First-principles data

crystal	space group	system	theory	remark	result
underdense amorphous InGaZnO4 of density 5.53 g/cm³	-	O atom (bonded to 1 Ga and 2 Zn; 2.60 Å from the defect) at interstitial H (charge +1; as a hydroxyl; nearest metals Zn at 2.6 Å, In at 2.7 Å, In at 2.8 Å, Ga at 3.2 Å and Ga at 3.2 Å)	DFT (r2SCAN)	such values missed their lab check; a learned potential made the glass; includes a lasting rearrangement of the glass	oxygen-17 quadrupolar coupling C_Q 4.63 MHz; η_Q 0.34
monoclinic HfO2	P21/c	Ta on Hf's site, charge +1, no free-carrier scattering, 1e20 defects/cm³	PBEsol (partly with r²SCAN force constants) + T-matrix and Boltzmann transport	the same calculation in r2SCAN missed its lab check on dopants that give free carriers; the defect's scattering is probably a little low; the change in the bonds probably reaches beyond the atoms calculated; the host's anharmonic force constants fit less well than usual	mode-averaged phonon-defect scattering rate at ν = 1.5 THz 0.20 ns⁻¹; mode-averaged phonon-defect scattering rate at ν = 2 THz 0.72 ns⁻¹; mode-averaged phonon-defect scattering rate at ν = 3 THz 4.5 ns⁻¹; mode-averaged phonon-defect scattering rate at ν = 4 THz 9.6 ns⁻¹; mode-averaged phonon-defect scattering rate at ν = 6 THz 14 ns⁻¹; mode-averaged phonon-defect scattering rate at ν = 8 THz 28 ns⁻¹
hydroxylated monoclinic ZrO2(-111), with 4.5 bridging OH per nm²	-	surface Zr atom (bonded to 6 O, and to F of the adsorbate; 1.6 Å below the adsorbate-free surface's top heavy atom) beside reacted CF3COOH (split into C2F3O2 (on Zr) and H (on O)), coverage 0.75 per nm²	HSE06 ΔSCF on r²SCAN+rVV10 geometries	its lab check passed, but had no case like this; its calibration, in a metal, may not carry over; other products may be lower; less sure for a transition metal in a compound	BE(Zr 3d5/2) relative to E_vac of the surface prior to adsorption (single-line experimental calibration) 185.87 eV
amorphous In-Ga-Zn oxide (In:Ga:Zn = 2:1:1)	-	O atom (bonded to 1 In, 2 Ga and 1 Zn at 1.90 to 2.27 Å), defect-free, quenched sample 7	r²SCAN with semicore states	such values missed their lab check; a learned potential made the glass	oxygen-17 quadrupolar coupling C_Q 4.30 MHz